Calculated properties

When Hf2TiTe6 [#164] is calculated with optB88-vdW (remark: doubtful: it includes the strain energy of another functional's geometry), the heat of formation is -0.79 eV per atom.

We ran PET-OMat-S (machine-learned potential) on SrMgMnPt2 [I-4m2] (remark: not the ground state) and found that its elastic constant C44 is 33.44 GPa, its νH is 0.330, its aggregate compressional wave velocity VP is 3.687 km/s, its transverse acoustic velocity vT in polycrystalline form is 1.859 km/s and its ΘD (elastic) is 224.6 K.

When Sn3SeS5 [R3] is calculated with optB88-vdW, the reciprocal of the direction-averaged inverse hole effective mass is 0.598 mₑ, the isotropic shear modulus μ (Hill approximation) is 20.76 GPa, the Young's modulus (Voigt–Reuss–Hill average) is 52.13 GPa, the elastic constant C11 is 111.0 GPa and the elastic constant C12 is 30.56 GPa.

When Pt2CuGa [#123] is calculated with PBEsol, the V/N is 13.8 A^3/atom.

When CsLiCu2Br4 [#23] is calculated with PBEsol, the V/N is 30.9 A^3/atom.

When CdHgZn2Te4 [R3m] is calculated with PBEsol, the V/N is 31.1 A^3/atom.

When KSeBiS [#8] is calculated with PBEsol, the calculated E_gap is 0.89 eV.

When BaLaAu2Sn2 [#164] is calculated with PBEsol, the V/N is 27.6 A^3/atom.

We ran rVV10 on Hf3Te2 [#139] (+1.5% biaxial strain in (001), no Poisson relaxation) and found that its calculated E_gap is 0.00 eV.

We ran GAM on Sr2NiCuSb2 [#187] and found that its V/N is 27.2 A^3/atom.

When NiV [#221] is calculated with optB88-vdW+SOC, the net magnetization is 0.64 μB/atom.

We ran PET-OMAD-S (machine-learned potential) on BaAgP [#187] and found that its elastic constant C44 is 21.32 GPa, its νH is 0.275, its aggregate compressional wave velocity VP is 3.845 km/s, its transverse acoustic velocity vT in polycrystalline form is 2.143 km/s and its ΘD (elastic) is 242.0 K.